DFT results

niobium disilicide (NbSi₂) [P6₂22, hexagonal], Pt_Nb by RPBE on r²SCAN geometries (remark: not checked against measurements) => dissolution energy of Pt with elemental bulk Pt and Nb as reference states 1.68 eV
amorphous phase of MgSiO₃, one Kr atom, at one cell's lowest site, centred 2.69 Å from the nearest atom of the undisturbed glass, closest contact Kr to O 2.85 Å by rev-vdW-DF2 on r²SCAN+rVV10 geometries (remark: not checked against measurements; a learned potential made the glass; bonds of the glass change; counted from a lower form of the glass) => incorporation energy relative to the isolated gas species (negative if bound) 0.14 eV
Ti₂AlC [P6₃/mmc, hexagonal], Sn_C by optB86b-vdW on r²SCAN geometries (remark: not checked against measurements) => solution energy of Sn relative to bulk Sn and diamond 7.06 eV
nickel monosilicide (NiSi) [Pnma, orthorhombic], Hf_Si by optB86b-vdW on r²SCAN geometries (remark: not checked against measurements) => dissolution energy of Hf with elemental bulk Hf and Si as reference states 0.71 eV
RhSi [Pnma], interstitial Ta by optB86b-vdW on r²SCAN geometries (remark: not checked against measurements; it pushes an atom of Rh off its site) => Ta defect formation energy (reference: elemental bulk Ta) 3.61 eV
one extra W atom in organosilicate glass (SiCOH) with a 1:1 methyl:Si ratio, charge +2, Fermi level at mid-gap, mean over cells' lowest sites by DD-PBE0 on r²SCAN geometries (remark: not checked against measurements; the glass is a bond-switching model; this method may prefer other sites) => incorporation energy relative to an isolated W atom -0.37 eV
cobalt monosilicide (CoSi) [P2₁3, cubic], phosphorus trapped by the cobalt vacancy, P next to 6 Co and 4 Si, one Si atom moved from its own site to a site of Co, including the vacancy's formation, P taken from PH3 with release of H2, removed Co referred to the pure element by r²SCAN+rVV10 on rescaled r²SCAN geometries (remark: not checked against measurements) => solution energy without ZPE correction 3.63 eV, energy of dissolution (r2SCAN ZPVE included) 3.45 eV
tantalum heminitride (Ta₂N) [P-31m, trigonal], Zn_Ta, rich limits set by the pure elements or spontaneous vacancies, ignoring other compounds by optB86b-vdW on r²SCAN geometries (remark: not checked against measurements) => dissolution energy of Zn from bulk Zn (Ta-rich) 2.32 eV, dissolution energy of Zn from bulk Zn (N-rich) 0.77 eV
Ta₄N₅ [I4/m, tetragonal], Rh_Ta by optB86b-vdW on r²SCAN geometries (remark: not checked against measurements) => dissolution energy of Rh with elemental bulk Rh and Ta as reference states 4.78 eV
tantalum diboride (TaB₂) [P6/mmm, hexagonal], Ruᵢ by optB86b-vdW on r²SCAN geometries (remark: not checked against measurements; it pushes an atom of B off its site) => Ru defect formation energy (reference: elemental bulk Ru) 6.21 eV
an extra Ir atom in hydrogenated amorphous silicon, with 10% H, charge +1, Fermi level at mid-gap, mean over cells' lowest sites by PBEsol on r²SCAN geometries (remark: not checked against measurements; a learned potential made the glass; the glass settled further in some cells) => solution energy with respect to elemental bulk Ir -0.90 eV, incorporation energy relative to an isolated Ir atom -9.28 eV
extra Mn atom in organosilicate glass (SiCOH), CH₂ bridge fraction 25%, charge +1, Fermi level at mid-gap, mean over cells' lowest sites by r²SCAN+rVV10 on r²SCAN geometries (remark: not checked against measurements; the glass is a bond-switching model) => solution energy with respect to elemental bulk Mn 2.40 eV, incorporation energy relative to an isolated Mn atom -1.06 eV
rhodium aluminide (RhAl) [Pm-3m, cubic], Si_Al, rich limits set by the pure elements or spontaneous vacancies, ignoring other compounds by RPBE on r²SCAN geometries (remark: not checked against measurements) => dissolution energy of Si from bulk Si (Rh-rich) -0.88 eV, dissolution energy of Si from bulk Si (Al-rich) 0.70 eV
additional Tl atom in F-doped silica glass (SiOF) with 7% F, charge +3, Fermi level at mid-gap, mean over cells' lowest sites by r2SCAN (remark: not checked against measurements; the glass is a bond-switching model) => solution energy with respect to elemental bulk Tl 9.83 eV, incorporation energy relative to an isolated Tl atom 7.75 eV
gold dialuminide (AuAl₂) [Fm-3m, cubic], Cd_Au, rich limits set by the pure elements or spontaneous vacancies, ignoring other compounds by PBEsol on r²SCAN geometries (remark: not checked against measurements) => dissolution energy of Cd from bulk Cd (Au-rich) 2.12 eV, dissolution energy of Cd from bulk Cd (Al-rich) 0.77 eV
TiAlN₂ [I4₁/amd, tetragonal], chlorine trapped by the nitrogen vacancy, Cl next to 3 Al and 3 Ti and 2 N, including the vacancy's formation, Cl taken from Cl2 gas, removed N referred to the pure element by r2SCAN (remark: not checked against measurements) => solution energy without ZPE correction 5.26 eV, solution energy E_sol including zero-point energy 5.30 eV
ruthenium monosilicide (RuSi) [Pm-3m, cubic], Ti_Si by PBEsol on r²SCAN geometries (remark: not checked against measurements) => dissolution energy of Ti with elemental bulk Ti and Si as reference states -0.63 eV
IrO2 [P42/mnm], Pt on O's site, rich limits set by the pure elements or spontaneous vacancies, ignoring other compounds by RPBE on r²SCAN geometries (remark: not checked against measurements) => dissolution energy of Pt from bulk Pt (Ir-rich) 5.05 eV, dissolution energy of Pt from bulk Pt (O-rich) 5.96 eV
iridium monosilicide (IrSi) [Pnma, orthorhombic], Ta_Ir by RPBE on r²SCAN geometries (remark: not checked against measurements) => dissolution energy of Ta with elemental bulk Ta and Ir as reference states 0.73 eV
an extra La atom in densified amorphous SiO2, charge +3, Fermi level at mid-gap, mean over cells' lowest sites by r2SCAN (remark: not checked against measurements; the glass is a bond-switching model) => solution energy with respect to elemental bulk La -0.73 eV, incorporation energy relative to an isolated La atom -4.66 eV
Au_i in a-SiN:H ([H] = 20 at.%), charge -1, Fermi level at mid-gap, mean over cells' lowest sites by r²SCAN+rVV10 on r²SCAN geometries (remark: not checked against measurements; the glass is a bond-switching model) => solution energy with respect to elemental bulk Au 1.28 eV, incorporation energy relative to an isolated Au atom -2.54 eV
hafnium(IV) carbide (HfC) [Fm-3m, cubic], Os_C, rich limits set by the pure elements or spontaneous vacancies, ignoring other compounds by r2SCAN (remark: not checked against measurements) => dissolution energy of Os from bulk Os (Hf-rich) 6.52 eV, dissolution energy of Os from bulk Os (C-rich) 7.97 eV
excess Ir atom in BPSG with B:P:Si = 3:2:14, charge +2, Fermi level at mid-gap, mean over cells' lowest sites by PBEsol on r²SCAN geometries (remark: not checked against measurements; the glass is a bond-switching model) => solution energy with respect to elemental bulk Ir 7.58 eV, incorporation energy relative to an isolated Ir atom -0.80 eV
molybdenum hemicarbide (Mo₂C) [Pbcn, orthorhombic], Fᵢ, most stable site, F taken from HF with release of H2 by PBEsol on rescaled r²SCAN geometries (remark: not checked against measurements) => solution energy without ZPE correction 3.63 eV, energy of dissolution (r2SCAN ZPVE included) 3.58 eV